Computed values

With r2SCAN, we obtain for a neutral Cu vacancy in a sheet of CuAsO<sub>2</sub> (32-atom simulation cell, with respect to the elemental phases) a formation energy of 0.3 eV.
With TM, we obtain for a neutral Fe-on-Ir antisite in Fe3IrSi4 (R3) (32-atom cell, from the pure elements) (remark: doubtful: it includes the strain energy of another functional's geometry) a formation energy of 0.1 eV.
Calculations on a neutral N vacancy (4-fold site) in LaTaN<sub>2</sub>O (Pmc2<sub>1</sub>) (40-atom simulation cell, with respect to the elemental phases) with HSE06 (remark: doubtful: it includes the strain energy of another functional's geometry) yield a formation energy of 3.2 eV.
With PBEsol, we obtain for a neutral P vacancy in K<sub>2</sub>CuP (Cmcm) (32-atom simulation cell, with respect to the elemental phases) a formation energy of 3.6 eV.
Calculations on a neutral Mg vacancy (10-fold site) in Mg4Au2In (R-3m) (28-atom cell, from the pure elements) with PET-MAD-S 1.6 (machine-learned potential) yield a formation energy of 1.0 eV.
With LDA, we obtain for neutral In on the Sc site in Sc<sub>3</sub>Ag<sub>3</sub>InSe<sub>8</sub> (R-3m) (30-atom simulation cell, with respect to the elemental phases) (remark: doubtful: it includes the strain energy of another functional's geometry) a formation energy of 2.9 eV.
With PBEsol, we obtain for a neutral Ni vacancy (site 1 of 4) in TaFe<sub>2</sub>Ni<sub>9</sub> (P4/mmm) (48-atom simulation cell, with respect to the elemental phases) a formation energy of 1.8 eV.
With HSE06, we obtain for the neutral Pb self-interstitial in PbSn<sub>4</sub>Te<sub>5</sub> (C2/m) (30-atom simulation cell, with respect to the elemental phases) (remark: doubtful: it includes the strain energy of another functional's geometry) a formation energy of 2.0 eV.
With PET-OMAD-S+D3(BJ) (machine-learned potential), we obtain for a neutral Te vacancy (site 8 of 8) in CdZn<sub>7</sub>Te<sub>8</sub> (P3m1) (48-atom simulation cell, with respect to the elemental phases) a formation energy of 3.2 eV.
Calculations on neutral Ag on the La site (next to 3 Ag and 4 Pd) in La<sub>4</sub>PdAg<sub>3</sub> (Pmm2) (32-atom simulation cell, with respect to the elemental phases) with HSE06 (remark: doubtful: it includes the strain energy of another functional's geometry) yield a formation energy of 1.0 eV.
Calculations on the neutral vanadium self-interstitial in MgInVCl<sub>6</sub> (P312) (27-atom simulation cell, with respect to the elemental phases) with r2SCAN+rVV10 (remark: doubtful: it includes the strain energy of another functional's geometry) yield a formation energy of -2.0 eV.
Calculations on neutral La on the In site in CsCl-type LaIn (Pm-3m) (supercell of 32 atoms, under indium-rich conditions) with r2SCAN (remark: doubtful) yield a formation energy of 2.8 eV.
Calculations on neutral Sb on the Ga site (site 1 of 6) in Ga<sub>6</sub>P<sub>4</sub>AsSb (Pm) (24-atom simulation cell, with respect to the elemental phases) with PBEsol (remark: doubtful) yield a formation energy of 2.4 eV.
With r2SCAN, we obtain for a neutral Se vacancy in NaAlSe<sub>2</sub> (I-42d) (32-atom simulation cell, with respect to the elemental phases) a formation energy of 3.3 eV.
Calculations on the neutral Ga self-interstitial in Y<sub>10</sub>Ga<sub>3</sub>Sb<sub>3</sub> (P-62m) (32-atom simulation cell, with respect to the elemental phases) with mBEEF (remark: doubtful: it includes the strain energy of another functional's geometry) yield a formation energy of -0.2 eV.
With r2SCAN+rVV10, we obtain for a neutral Pd vacancy in PdCu<sub>6</sub> (R-3m) (supercell of 28 atoms, under copper-rich conditions) a formation energy of 1.2 eV.
Calculations on a neutral N vacancy (next to 3 Hf and 3 Ti) in Hf<sub>2</sub>Ti<sub>2</sub>N<sub>3</sub> (P-1) (35-atom simulation cell, with respect to the elemental phases) with r2SCAN+SOC (remark: doubtful: it includes the strain energy of another functional's geometry) yield a formation energy of 3.9 eV.
Calculations on a neutral Bi vacancy in BaMgBiH (P3m1) (32-atom cell, from the pure elements) with r2SCAN yield a formation energy of 3.2 eV.
With r2SCAN+D4, we obtain for the neutral P self-interstitial in In<sub>7</sub>GaP<sub>4</sub>As<sub>4</sub> (Pmm2) (32-atom simulation cell, with respect to the elemental phases) a formation energy of 2.8 eV.
Calculations on a neutral Pt vacancy (site 2 of 4) in Sr<sub>3</sub>Pt<sub>8</sub>Zn (Cm) (36-atom simulation cell, with respect to the elemental phases) with PBEsol yield a formation energy of 2.1 eV.
Calculations on the neutral Fe self-interstitial in ZrFe<sub>3</sub>Ge<sub>2</sub> (P6<sub>3</sub>/mmc) (36-atom simulation cell, with respect to the elemental phases) with r2SCAN+rVV10 yield a formation energy of 0.8 eV.
With PBEsol, we obtain for neutral Cu on the In site in Cu<sub>2</sub>In (Cmcm) (supercell of 36 atoms, under copper-rich conditions) a formation energy of 0.3 eV.
Calculations on the neutral S self-interstitial in KIrS<sub>2</sub> (R-3m) (28-atom simulation cell, with respect to the elemental phases) with AM05 (remark: doubtful: it includes the strain energy of another functional's geometry) yield a formation energy of 1.7 eV.
With PET-OMat-S+D3(BJ) (machine-learned potential), we obtain for a neutral H interstitial in SnPtS<sub>4</sub> (P-3m1) (36-atom simulation cell, with respect to the elemental phases) a formation energy of 0.4 eV.